KC3O5N4H [P21/c]; r²SCAN; volume: 12.2 Å³/atom
titanium vanadium oxide (Ti2VO5) [Cm]; r2SCAN+U; volume: 11.6 Å³/atom
lithium strontium chloride (LiSrCl3) [Pnma]; r²SCAN; formation energy: -2.54 eV/atom
sodium silver oxide (Na5AgO4) [C2/m]; HSE; calculated least direct gap: 2.84 eV
Cs2LiGaF6 [P-3m1]; the RPA on formation and cohesion (on r2SCAN's orbitals); formation energy by the RPA: -3.04 eV per atom
potassium sodium zinc oxide (K2Na4Zn2O5) [P4_2/mnm]; r2SCAN+rVV10; density: 3.09 g/cm³; energy above competing phases: 40 meV/atom; cohesive energy: 3.33 eV/atom
Gd3CuO6 [R-3]; r2SCAN+U; shear modulus: 47 GPa; Young's modulus: 125 GPa
titanium hydride (Ti4H5) [P-42m]; r²SCAN; magnetic moment: 0.00 μB/atom
sodium chromium oxide (Na4CrO5) [I4]; r2SCAN+U; magnetic moment: 0.00 μB/atom
strontium niobium oxide (Sr2NbO4) [I4/mmm]; PBEsol+DMFT at 600 K, paramagnetic; mass enhancement by DMFT: 1.46; electronic heat capacity coefficient γ by DMFT, per formula unit: 14.3 mJ/(mol K²); largest instantaneous local moment along one axis by DMFT: 1.49 μB; paramagnet's largest lasting local moment along one axis by DMFT: 0.38 μB; paramagnet's gap by DMFT: 0.0 eV
ordered AlSb0.5P0.5 (211) [I-42d]; r2SCAN+rVV10; surface energy: 1.01 J/m2
intermetallic AgAuZn2 [Fm-3m]; r²SCAN; formation energy: -0.15 eV/atom
ZrW2 [Fd-3m]; the RPA on the bulk modulus (on r2SCAN's orbitals); bulk modulus by the RPA: 226 GPa
ordered AgTe0.5S1.5 [Cc]; HSE; calculated band gap: 1.97 eV
barium thiosilicate [Pnma]; HSE; calculated least direct gap: 4.10 eV; calculated band gap with spin-orbit coupling: 4.10 eV
defect chalcopyrite manganese gallium selenide; HSE; magnetic moment: 0.00 μB/atom